| compound | space group | theory | remark | enthalpy of mixing ΔH_mix from the P3m1 end members SnGe₂SeTe₂ and SnGe₂STe₂ [meV per atom] |
|---|---|---|---|---|
| Sn2Ge4SeSTe4 | Pm | PBE0 | doubtful: it includes the strain energy of another functional's geometry | 0.504 |